| Formula | Space group | Case | Method | Cleavage energy [J/m2] |
|---|---|---|---|---|
| TaSnSe4 | P2/m | sheet, 2 ML | vdW-DF-C09 | 0.40 |